Relaxed structures from a DFT study of Pd on Si's site at the 90° Shockley partial in Si (Fd-3m)

They can include metastable forms and reference structures, such as a clean host or a free molecule. Learned potentials proposed many of the starting structures, and made any amorphous part.

The defect in the dipole's cell (PdSi575, charge -1, net moment 1 μB), relaxed in r2SCAN:
576
Lattice="18.8602 -18.9094 0.0129 21.0645 18.9094 -0.0214 0 0 15.3992" pbc="T T T"
Si 19.641 -16.151 0.014
Si 21.829 -15.351 0.017
Si 21.739 -12.994 0.012
Si 17.3 -12.197 0.01
Si 23.924 -12.165 0.012
Si 10.553 -9.859 0.005
Si 17.267 -9.832 0.009
Si 23.898 -9.824 0.01
Si 19.491 -9.05 0.011
Si 19.522 -6.689 0.013
Si 26.123 -6.703 0.006
Si 8.257 -5.887 0.006
Si 15.071 -5.892 0.004
Si 21.749 -5.902 0.013
Si 28.335 -5.938 0.026
Si 28.372 -3.597 0.041
Si 34.772 -3.605 -0.004
Si 15.168 -3.527 0.004
Si 21.857 -3.542 0.015
Si 3.673 -2.761 0.018
Si 17.442 -2.753 0.008
Si 24.093 -2.755 0.014
Si 17.743 -0.404 0.016
Si 1.077 0.395 0.029
Si 19.984 0.397 0.002
Si 20.27 2.747 0.01
Si 34.036 2.734 -0.01
Si 7.342 2.788 0.001
Si 13.748 2.896 0.019
Si 29.386 3.426 0.026
Si 22.525 3.536 0.012
Si 15.957 3.609 0.01
Si 29.38 5.822 0
Si 16.017 5.946 0.013
Si 22.626 5.895 0.006
Si 18.228 6.714 0.006
Si 24.874 6.663 0.009
Si 24.897 9.033 0.002
Si 11.642 9.065 -0.003
Si 18.245 9.062 0.008
Si 13.842 9.845 0.032
Si 20.455 9.85 0
Si 27.132 9.819 0.01
Si 20.415 12.207 -0.003
Si 27.102 12.196 -0.002
Si 16.002 12.965 -0.004
Si 22.626 12.992 -0.006
Si 22.528 15.351 -0.008
Si 18.079 16.141 -0.008
Si 3.344 -0.401 0.079
Si 7.628 0.425 0.07
Si 13.808 12.183 0.069
Si 30.543 -2.746 0.157
Si 13.35 0.614 0.265
Si 30.992 -0.424 0.574
Si 11.136 0.616 1.255
Si 33.218 -0.552 1.665
Si 11.718 -3.425 1.805
Si 10.582 2.867 1.761
Si 16.322 -16.142 1.933
Si 18.524 -15.347 1.939
Si 18.423 -12.99 1.935
Si 25.026 -12.962 1.923
Si 13.921 -12.226 1.929
Si 20.63 -12.202 1.935
Si 13.907 -9.843 1.924
Si 20.596 -9.847 1.933
Si 27.187 -9.819 1.911
Si 22.802 -9.051 1.937
Si 29.404 -9.09 1.932
Si 9.433 -9.047 1.936
Si 16.142 -9.05 1.936
Si 29.393 -6.77 1.942
Si 16.171 -6.677 1.94
Si 22.828 -6.703 1.938
Si 9.434 -6.641 1.925
Si 18.417 -5.902 1.939
Si 25.041 -5.926 1.934
Si 11.685 -5.824 1.866
Si 25.125 -3.581 1.941
Si 4.829 -3.54 1.946
Si 18.52 -3.539 1.943
Si 20.771 -2.752 1.936
Si 33.688 -2.841 1.926
Si 14.056 -2.7 1.909
Si 21.055 -0.401 1.918
Si 23.329 0.379 1.873
Si 37.693 0.405 1.912
Si 30.538 2.588 1.918
Si 23.642 2.728 1.921
Si 4.077 2.758 1.932
Si 16.972 2.758 1.939
Si 19.2 3.547 1.936
Si 25.946 3.459 1.92
Si 32.786 3.453 1.895
Si 6.228 3.605 1.905
Si 12.715 3.731 1.923
Si 26.005 5.841 1.919
Si 32.756 5.844 1.904
Si 19.301 5.903 1.931
Si 12.737 6.038 1.934
Si 28.269 6.604 1.947
Si 14.95 6.747 1.937
Si 21.528 6.694 1.928
Si 8.344 6.767 1.865
Si 28.273 9.01 1.93
Si 14.948 9.076 1.948
Si 21.556 9.055 1.926
Si 23.783 9.839 1.923
Si 17.148 9.858 1.93
Si 17.104 12.203 1.928
Si 23.752 12.205 1.921
Si 19.299 12.994 1.922
Si 25.977 13.002 1.922
Si 19.195 15.345 1.913
Si 21.384 16.143 1.913
Si 21.068 18.502 1.922
Si 31.566 -5.951 2.02
Si 27.337 -2.826 1.977
Si 7.053 -2.709 1.954
Si 27.789 -0.521 1.965
Si 14.532 -0.372 2.011
Si 4.477 0.41 1.999
Si 16.75 0.404 1.964
Si 31.506 -3.612 2.095
Si 6.79 -0.342 2.105
Pd 29.937 0.347 2.461
Si 11.235 -0.342 3.463
Si 34.213 0.347 3.67
Si 9.471 3.682 3.696
Si 26.088 -9.075 3.845
Si 12.776 -9.032 3.841
Si 12.791 -6.632 3.822
Si 10.657 -2.649 3.752
Si 24.314 -0.417 3.824
Si 36.535 -0.409 3.777
Si 26.557 0.305 3.782
Si 1.095 0.401 3.842
Si 33.985 2.717 3.811
Si 13.69 2.784 3.829
Si 22.537 3.532 3.843
Si 36.209 3.534 3.83
Si 22.637 5.897 3.846
Si 9.453 6.007 3.766
Si 31.612 6.624 3.838
Si 24.888 6.668 3.838
Si 24.914 9.047 3.841
Si 27.154 9.847 3.845
Si 20.406 12.196 3.846
Si 27.145 12.242 3.841
Si 22.615 12.982 3.843
Si 22.51 15.339 3.837
Si 18.083 16.154 3.832
Si 19.646 -16.148 3.864
Si 21.833 -15.347 3.868
Si 15.068 -13.008 3.851
Si 21.735 -12.996 3.861
Si 17.29 -12.214 3.858
Si 23.927 -12.199 3.858
Si 10.548 -9.879 3.855
Si 23.889 -9.857 3.858
Si 17.263 -9.848 3.857
Si 19.487 -9.063 3.859
Si 19.519 -6.703 3.859
Si 26.089 -6.748 3.86
Si 28.305 -6.045 3.871
Si 15.053 -5.869 3.863
Si 21.741 -5.911 3.86
Si 8.32 -5.808 3.859
Si 28.314 -3.741 3.891
Si 21.844 -3.555 3.858
Si 34.782 -3.585 3.864
Si 15.127 -3.492 3.87
Si 8.307 -3.392 3.851
Si 3.648 -2.77 3.86
Si 24.067 -2.768 3.858
Si 17.42 -2.741 3.869
Si 3.329 -0.409 3.867
Si 17.726 -0.391 3.924
Si 13.433 0.426 3.902
Si 19.999 0.395 3.875
Si 27.031 2.638 3.864
Si 20.281 2.747 3.856
Si 7.298 2.89 3.856
Si 29.393 3.291 3.893
Si 15.906 3.558 3.859
Si 29.38 5.745 3.878
Si 15.994 5.911 3.86
Si 18.21 6.692 3.853
Si 11.645 6.775 3.855
Si 18.234 9.044 3.85
Si 11.637 9.094 3.863
Si 13.848 9.838 3.874
Si 20.444 9.839 3.85
Si 13.821 12.166 3.9
Si 16.002 12.978 3.857
Si 30.424 -2.822 4.067
Si 7.705 0.6 4.122
Si 29.768 -0.607 4.648
Si 9.908 0.606 5.124
Si 27.614 -0.653 5.62
Si 10.449 2.85 5.629
Si 11.707 -3.435 5.738
Si 33.372 -0.429 5.707
Si 37.681 0.393 5.696
Si 8.358 6.744 5.717
Si 21.09 18.508 5.737
Si 16.299 -16.155 5.778
Si 18.507 -15.361 5.788
Si 18.413 -13.002 5.786
Si 25.025 -12.949 5.797
Si 13.939 -12.208 5.776
Si 20.621 -12.214 5.788
Si 20.583 -9.86 5.787
Si 13.915 -9.832 5.765
Si 27.194 -9.834 5.765
Si 9.429 -9.055 5.78
Si 22.789 -9.072 5.783
Si 29.4 -9.07 5.802
Si 16.149 -9.048 5.779
Si 29.396 -6.751 5.813
Si 9.431 -6.652 5.78
Si 16.179 -6.681 5.777
Si 22.804 -6.729 5.788
Si 25.011 -5.964 5.785
Si 18.423 -5.906 5.783
Si 11.678 -5.833 5.76
Si 4.813 -3.557 5.775
Si 25.057 -3.636 5.794
Si 18.53 -3.546 5.783
Si 27.257 -2.933 5.797
Si 20.779 -2.753 5.784
Si 33.686 -2.788 5.784
Si 7.023 -2.713 5.767
Si 14.016 -2.695 5.819
Si 21.068 -0.403 5.792
Si 4.317 0.403 5.817
Si 16.592 0.41 5.848
Si 23.309 0.394 5.769
Si 23.619 2.742 5.775
Si 4.081 2.768 5.78
Si 16.959 2.753 5.787
Si 19.196 3.54 5.777
Si 25.903 3.498 5.757
Si 32.853 3.504 5.772
Si 6.238 3.625 5.799
Si 12.663 3.585 5.756
Si 12.706 5.93 5.764
Si 19.299 5.899 5.777
Si 25.987 5.868 5.768
Si 32.784 5.876 5.762
Si 28.248 6.626 5.773
Si 14.916 6.705 5.784
Si 21.529 6.684 5.771
Si 14.931 9.048 5.796
Si 21.555 9.046 5.771
Si 28.264 9.022 5.769
Si 17.14 9.826 5.774
Si 23.783 9.826 5.767
Si 17.107 12.17 5.767
Si 23.747 12.193 5.764
Si 19.296 12.991 5.768
Si 25.969 12.987 5.763
Si 19.198 15.348 5.758
Si 21.39 16.144 5.761
Si 31.597 -5.998 5.85
Si 31.563 -3.678 5.9
Si 6.526 -0.377 5.88
Si 14.268 -0.333 5.948
Si 30.64 2.653 5.87
Si 31.188 0.349 6.207
Si 9.814 -0.374 7.31
Si 10.405 -2.683 7.595
Si 26.72 0.321 7.588
Si 34.495 0.363 7.592
Si 9.467 3.672 7.588
Si 9.444 5.995 7.644
Si 19.643 -16.152 7.712
Si 21.831 -15.352 7.716
Si 15.071 -12.999 7.706
Si 21.74 -12.995 7.712
Si 17.292 -12.205 7.712
Si 23.924 -12.166 7.713
Si 10.548 -9.87 7.708
Si 17.261 -9.839 7.71
Si 23.898 -9.825 7.711
Si 12.783 -9.054 7.692
Si 19.486 -9.055 7.711
Si 26.106 -9.044 7.69
Si 12.812 -6.668 7.671
Si 19.515 -6.694 7.714
Si 26.124 -6.705 7.707
Si 8.256 -5.887 7.703
Si 15.068 -5.896 7.704
Si 21.741 -5.906 7.713
Si 28.338 -5.939 7.733
Si 28.379 -3.596 7.743
Si 34.796 -3.627 7.682
Si 8.181 -3.513 7.694
Si 15.167 -3.529 7.705
Si 21.841 -3.547 7.718
Si 3.672 -2.762 7.714
Si 17.44 -2.754 7.708
Si 24.072 -2.76 7.713
Si 17.742 -0.404 7.716
Si 24.418 -0.414 7.663
Si 36.709 -0.409 7.656
Si 1.079 0.393 7.721
Si 19.983 0.397 7.699
Si 20.269 2.748 7.706
Si 27.023 2.681 7.668
Si 34.014 2.703 7.697
Si 7.342 2.787 7.7
Si 13.75 2.896 7.718
Si 29.336 3.421 7.719
Si 22.524 3.536 7.701
Si 36.223 3.545 7.695
Si 15.958 3.611 7.709
Si 29.361 5.817 7.705
Si 16.017 5.948 7.71
Si 22.625 5.896 7.7
Si 31.608 6.637 7.686
Si 11.649 6.737 7.686
Si 18.229 6.714 7.703
Si 24.873 6.663 7.696
Si 24.895 9.033 7.696
Si 11.645 9.058 7.696
Si 18.245 9.062 7.703
Si 13.849 9.827 7.729
Si 20.455 9.848 7.697
Si 27.132 9.815 7.697
Si 20.414 12.205 7.693
Si 27.101 12.194 7.691
Si 16.014 12.947 7.69
Si 22.626 12.99 7.691
Si 22.527 15.35 7.687
Si 18.094 16.136 7.686
Si 3.345 -0.402 7.774
Si 7.628 0.424 7.77
Si 13.822 12.158 7.762
Si 30.59 -2.847 7.86
Si 13.353 0.613 7.964
Si 31.145 -0.609 8.387
Si 11.138 0.615 8.954
Si 33.344 -0.602 9.377
Si 11.718 -3.423 9.504
Si 10.583 2.866 9.461
Si 16.329 -16.146 9.63
Si 18.528 -15.346 9.637
Si 18.426 -12.99 9.633
Si 25.026 -12.964 9.623
Si 13.897 -12.256 9.629
Si 20.632 -12.2 9.634
Si 13.892 -9.863 9.624
Si 20.598 -9.844 9.633
Si 27.187 -9.824 9.611
Si 16.131 -9.063 9.636
Si 29.405 -9.1 9.632
Si 9.43 -9.042 9.633
Si 22.805 -9.045 9.636
Si 29.399 -6.782 9.641
Si 16.164 -6.686 9.64
Si 22.832 -6.695 9.636
Si 9.433 -6.638 9.624
Si 18.41 -5.908 9.639
Si 25.046 -5.914 9.632
Si 11.685 -5.823 9.565
Si 25.133 -3.563 9.636
Si 4.827 -3.541 9.643
Si 18.513 -3.543 9.645
Si 33.741 -2.896 9.631
Si 20.762 -2.753 9.639
Si 14.057 -2.699 9.609
Si 21.038 -0.4 9.627
Si 27.596 -0.438 9.606
Si 23.304 0.388 9.586
Si 37.711 0.403 9.602
Si 23.624 2.737 9.622
Si 4.078 2.756 9.63
Si 16.974 2.761 9.639
Si 32.733 3.381 9.614
Si 19.204 3.547 9.636
Si 25.919 3.484 9.617
Si 6.229 3.603 9.604
Si 12.717 3.729 9.623
Si 32.721 5.798 9.608
Si 19.302 5.904 9.63
Si 25.991 5.861 9.619
Si 12.739 6.036 9.634
Si 28.252 6.629 9.641
Si 14.952 6.744 9.639
Si 21.529 6.692 9.627
Si 8.344 6.763 9.564
Si 28.266 9.027 9.626
Si 21.555 9.054 9.625
Si 23.783 9.836 9.622
Si 17.152 9.852 9.631
Si 17.111 12.195 9.629
Si 23.751 12.203 9.62
Si 19.304 12.989 9.622
Si 25.975 13.001 9.618
Si 19.202 15.34 9.613
Si 21.389 16.14 9.612
Si 21.08 18.5 9.617
Si 31.589 -6.009 9.724
Si 27.35 -2.795 9.667
Si 7.051 -2.71 9.652
Si 14.535 -0.371 9.712
Si 4.473 0.408 9.698
Si 16.754 0.405 9.666
Si 30.381 2.643 9.706
Si 14.952 9.072 9.652
Si 31.566 -3.686 9.789
Si 6.787 -0.343 9.805
Si 29.792 0.339 10.013
Si 11.236 -0.341 11.162
Si 34.281 0.345 11.37
Si 9.471 3.681 11.396
Si 15.07 -13.008 11.548
Si 26.089 -9.073 11.542
Si 12.776 -9.029 11.54
Si 12.791 -6.629 11.521
Si 10.656 -2.648 11.451
Si 24.301 -0.406 11.539
Si 36.579 -0.411 11.478
Si 1.093 0.4 11.546
Si 26.523 0.361 11.508
Si 33.997 2.709 11.509
Si 13.691 2.784 11.53
Si 36.218 3.535 11.523
Si 9.453 6.005 11.466
Si 31.611 6.637 11.54
Si 24.884 6.671 11.548
Si 24.912 9.05 11.545
Si 27.15 9.856 11.546
Si 20.406 12.195 11.549
Si 27.143 12.249 11.54
Si 22.616 12.981 11.544
Si 22.51 15.338 11.54
Si 18.099 16.148 11.538
Si 19.651 -16.149 11.562
Si 21.836 -15.346 11.566
Si 21.737 -12.995 11.56
Si 17.292 -12.212 11.555
Si 23.928 -12.198 11.557
Si 10.548 -9.869 11.553
Si 23.891 -9.855 11.557
Si 17.264 -9.847 11.555
Si 19.489 -9.06 11.557
Si 19.521 -6.7 11.558
Si 26.091 -6.746 11.556
Si 28.305 -6.043 11.561
Si 15.053 -5.868 11.563
Si 21.744 -5.906 11.559
Si 8.319 -5.805 11.558
Si 28.324 -3.737 11.573
Si 34.805 -3.607 11.583
Si 15.126 -3.49 11.571
Si 21.846 -3.55 11.558
Si 8.306 -3.39 11.55
Si 3.648 -2.772 11.561
Si 24.072 -2.761 11.556
Si 17.419 -2.74 11.571
Si 3.327 -0.411 11.569
Si 17.727 -0.39 11.63
Si 13.433 0.427 11.602
Si 20.001 0.397 11.589
Si 20.281 2.749 11.561
Si 26.993 2.693 11.577
Si 7.297 2.889 11.555
Si 29.327 3.435 11.646
Si 22.537 3.534 11.555
Si 15.907 3.558 11.56
Si 29.357 5.829 11.595
Si 15.996 5.911 11.564
Si 22.635 5.899 11.551
Si 18.212 6.692 11.556
Si 11.646 6.771 11.555
Si 18.235 9.044 11.554
Si 11.64 9.091 11.563
Si 13.853 9.828 11.585
Si 20.445 9.838 11.552
Si 13.831 12.153 11.621
Si 16.013 12.961 11.565
Si 30.457 -2.87 11.722
Si 7.703 0.598 11.822
Si 29.895 -0.618 12.204
Si 9.907 0.606 12.824
Si 27.707 -0.62 13.258
Si 10.449 2.85 13.329
Si 11.708 -3.433 13.437
Si 33.427 -0.415 13.392
Si 37.682 0.395 13.414
Si 8.359 6.746 13.416
Si 21.09 18.508 13.447
Si 16.309 -16.151 13.473
Si 18.515 -15.357 13.483
Si 18.417 -12.997 13.484
Si 25.025 -12.948 13.496
Si 13.948 -12.198 13.472
Si 20.625 -12.209 13.486
Si 20.589 -9.853 13.485
Si 13.919 -9.824 13.463
Si 27.195 -9.83 13.463
Si 22.796 -9.062 13.481
Si 29.401 -9.066 13.497
Si 9.43 -9.045 13.48
Si 16.154 -9.043 13.477
Si 16.182 -6.677 13.476
Si 22.816 -6.716 13.485
Si 29.395 -6.744 13.508
Si 9.432 -6.645 13.479
Si 18.427 -5.903 13.482
Si 25.025 -5.946 13.48
Si 11.679 -5.83 13.459
Si 4.813 -3.556 13.478
Si 25.085 -3.61 13.485
Si 18.534 -3.544 13.483
Si 27.294 -2.904 13.479
Si 20.785 -2.75 13.487
Si 33.683 -2.78 13.48
Si 7.023 -2.712 13.468
Si 14.016 -2.693 13.519
Si 21.084 -0.402 13.505
Si 4.315 0.403 13.519
Si 23.335 0.393 13.502
Si 23.622 2.744 13.489
Si 30.645 2.704 13.533
Si 4.08 2.769 13.48
Si 16.96 2.753 13.488
Si 19.196 3.54 13.482
Si 25.905 3.502 13.501
Si 32.87 3.522 13.461
Si 6.238 3.626 13.499
Si 12.662 3.585 13.456
Si 12.706 5.93 13.466
Si 19.299 5.9 13.48
Si 25.986 5.875 13.483
Si 32.793 5.892 13.459
Si 14.916 6.704 13.489
Si 21.529 6.685 13.476
Si 28.237 6.662 13.498
Si 14.932 9.046 13.507
Si 21.555 9.047 13.475
Si 28.259 9.047 13.477
Si 17.14 9.826 13.481
Si 23.783 9.827 13.472
Si 17.108 12.17 13.482
Si 23.747 12.194 13.467
Si 19.297 12.991 13.473
Si 25.969 12.988 13.466
Si 19.2 15.349 13.47
Si 21.392 16.144 13.467
Si 31.59 -5.972 13.554
Si 31.547 -3.641 13.621
Si 6.524 -0.377 13.581
Si 14.267 -0.332 13.649
Si 16.59 0.41 13.55
Si 31.251 0.402 13.777
Si 9.813 -0.374 15.009
Si 10.405 -2.683 15.295
Si 26.871 0.283 15.332
Si 34.468 0.384 15.319
Si 9.467 3.675 15.288
Si 9.444 5.998 15.343
Si 15.081 -12.986 15.404
Si 12.789 -9.046 15.39
Si 26.105 -9.041 15.388
Si 12.815 -6.662 15.37
Si 8.181 -3.513 15.395
Si 24.505 -0.418 15.373
Si 36.686 -0.405 15.37
Si 27.077 2.658 15.383
Si 36.242 3.559 15.384
Si 11.648 6.743 15.386
Si 31.621 6.654 15.384
